According to r2SCAN+rVV10, the reaction Si-H* + BEt3 → Si-BEt2* + C2H6 (ligand exchange on a hydrogen-ended surface) on H/Si(100)-(2×1) with one H at each end of every dimer (simulation box cross-sectional area: 1.18 nm2) (remark: not checked against measurements) has an E(TS) − E(adsorbed reactants) of 0.91 eV, a transition-state energy relative to the separated reactants of 0.45 eV, an E_a,rev (from adsorbed products) of 0.92 eV and a maximum rise in energy from any state to a later one on the full reaction and desorption profile of 0.91 eV. At the rev-vdW-DF2//r2SCAN+rVV10 level, the etch step (*N)2(*NH)SiH + HF(g) → (*N)(*NH)SiHF + *NH (HF breaking the Si-N back bond (to *N)) on β-Si3N4(0001) with 6.0 Si-H and 6.0 NH per nm² (1.50 nm² cell) (remark: r2SCAN+rVV10 missed its lab check on barriers) shows an E(TS) − E(adsorbed reactants) of 0.90 eV, a transition-state energy relative to the separated reactants of 0.43 eV and a ΔE‡_rev of 0.34 eV. At the r2SCAN+rVV10 level, the reaction O-H* + GeCl4 + H2O → O-GeCl3* + HCl + H2O (first ligand exchange) on α-cristobalite SiO₂(101) with a single-silanol surface concentration of 4.9 × 10¹⁴ cm⁻² (simulation box cross-sectional area: 1.63 nm2) (remark: this method missed its lab check on barriers; a higher saddle may lie on the way; a lower path may exist) shows an E(TS) − E(adsorbed reactants) of 0.63 eV, a transition-state energy relative to the separated reactants of -0.65 eV, an E_b,rev from an intermediate state of 0.30 eV and a maximum rise in energy from any state to a later one on the full reaction and desorption profile of 1.37 eV. At the r2SCAN+rVV10 level, the etch step (*Si)2SiCl2 → the surface without it + SiCl2(g) (SiCl2 leaving; once the site has reacted with 1 HCl) on Si₀.₅Ge₀.₅(100)(2×1) with two Cl per dimer (one on each atom) (at the Si that starts bonded to Cl at 2.06, Cl at 2.07, Si at 2.36 and Si at 2.38 Å, whose 2.36 Å bond breaks, whose 2.38 Å bond breaks, 1.22 nm² cell) (remark: this method missed its lab check on barriers; a lower path may exist; includes the strain of a crowded layer; one random arrangement of the alloy; other bonds change too) shows an activation energy of 2.30 eV, a reverse barrier height measured from the adsorbed product state of 0.07 eV and a largest forward energy span between any two states of the reaction profile, including desorption of 2.98 eV.